Computed values

When Na3Mn2Cl8 [C2/c] is calculated with HSE06, the calculated least direct gap is 1.39 eV and the density is 2.40 g/cm³.

We ran HSE06 on Mo1 O12 Sr6 W1 [R-3, No. 148] and found that its calculated least direct gap is 4.12 eV.

In experiments on CuGaS2 (I-42d), the band gap is 2.33 eV. We ran HSE06 on chalcopyrite copper gallium sulfide and found that its calculated least direct gap is 2.20 eV.

When Be1 Cu3 I5 [C222, No. 21] is calculated with HSE06, the calculated least direct gap is 3.43 eV.

When RhVO<sub>4</sub> (rhodium vanadate) [Pnc2, No. 30] is calculated with HSE06, the calculated least direct gap is 1.74 eV.

When Ba1 O6 Os1 Rb2 [R-3, No. 148] is calculated with HSE06, the calculated least direct gap is 2.30 eV and the density is 5.62 g/cm³.

When PmLuO3 [Cm] is calculated with HSE06 (remark: 4f levels left out), the calculated least direct gap is 5.35 eV.

Experiment gives BeTe (F-43m) a smallest direct gap of 4.2 eV. When BeTe [P4/nmm] is calculated with HSE06, the calculated least direct gap is 2.66 eV.

We ran r²SCAN+rVV10 on tetragonal rubidium tetrachloroferrate(III) [I4₁/a] and found that its calculated least direct gap is 2.34 eV.

We ran r²SCAN on Cu1 O3 Sc1 [R3c, No. 161] and found that its calculated least direct gap is 1.10 eV.

We ran r²SCAN on TlPO<sub>4</sub> (thallium(III) phosphate) [I-4, No. 82] and found that its calculated least direct gap is 3.26 eV.

We ran HSE06 on Au2 Cu3 O6 [C2, No. 5] and found that its calculated least direct gap is 2.07 eV.

We ran HSE06 on I2 Pt1 Ra2 [Pnma, No. 62] and found that its calculated least direct gap is 2.49 eV.

We ran r²SCAN on Cs14 Cu11 O13 [C2, No. 5] and found that its calculated least direct gap is 0.76 eV.

When Li<sub>3</sub>NbO<sub>4</sub> (lithium orthoniobate) [P2/c, No. 13] is calculated with HSE06, the calculated least direct gap is 5.67 eV and the density is 3.98 g/cm³.

We ran r²SCAN0 on Rb<sub>2</sub>ZrF<sub>6</sub> (rubidium hexafluorozirconate) [Fm-3m, No. 225] and found that its calculated least direct gap is 10.75 eV, its density is 3.66 g/cm³ and its energy above competing phases is 66 meV/atom.